Calculated properties

crystal; symmetry; functional; remark; excess enthalpy over a mechanical mixture of Cmcm YSi and Cmcm YGe [meV atom⁻¹]
Y2SiGe; Amm2; WC; doubtful: it includes the strain energy of another functional's geometry; 7.907